When the reaction Ga(CH3)3(g) + NH2* → NH(Ga(CH3)2)* + CH4(g) (exchange with a surface group; the two bonds swap partners) at a surface Al atom on otherwise H-covered AlN(0001) (H on three top atoms in four, a neighbouring Al bears H, 1.00 nm² cell) is calculated with ωB97M-V//r²SCAN+rVV10 (remark: not checked against measurements; a lower path may exist; the surface rearranged as it relaxed), the activation barrier (from the adsorbed state) is 1.61 eV, the transition-state energy (relative to the separated reactants) is 1.05 eV, the reverse barrier (from the adsorbed products) is 2.89 eV and the overall barrier (largest rise from any state to a later one, desorption included) is 1.61 eV.